Calculated properties

At the rev-vdW-DF2 level, incoming O atom adsorbed on Rh(111) with 10.2 O per nm² already on the surface (1.57 nm² cell) shows a shortest bond from adsorbate O to surface Rh of 1.98 Å.